| crystal | case | method | remark | distance from Zr to its nearest bonded O neighbour [Å] | Zr-O bond length (max) [Å] | surface–adsorbate Zr–Cl bond length [Å] |
|---|---|---|---|---|---|---|
| (-111)-oriented monoclinic ZrO2 after surface hydroxylation (4.5 × 10¹⁴ OH/cm² in bridging sites) | surface Zr atom (bonded to 6 O, and to Cl of the adsorbate; 1.7 Å below the adsorbate-free surface's top heavy atom; one of 2 alike) beside intact adsorbed SiCl4, coverage = 0.75/nm2 | r2SCAN+rVV10 | partly dissociated, with a bond stretched by over 18%; a bond of the surface opens | 2.00 | 2.28 | 2.67 |